Calculated properties

When the silicon nitride wet-etch step in which water, aided by H$_3$PO$_4$, cleaves the Si–N bond of SiF$_2$-NH in the ring cluster model SiF$_2$NH(SiH$_2$NH)$_2$ in aqueous solution (3 additional explicit H₂O, etchant at 1 mol L⁻¹, associative reaction path) is calculated with ωB97M-V/SMD//B3LYP-D4 (remark: this method missed its lab check), the electronic energy of the seventh intermediate relative to the separated reactants (adduct) is -59.9 kJ/mol, the electronic energy of the seventh transition state relative to the separated reactants (Si-N breaks) is -41.9 kJ/mol and the product complex (PC) electronic energy relative to infinitely separated reactants is -100.3 kJ mol⁻¹.